Q: What does RPBE give for the Σ59 (553)[1-10] symmetric tilt grain boundary in rock-salt TiN (remark: not checked against measurements)?
A: The grain boundary energy is 2.094 J/m².

Task: estimate the r²SCAN result for the hcp Zr (32-51) twin boundary (remark: this method missed its lab check).
Answer: grain boundary energy 0.635 J/m² and excess volume per area 0.07 Å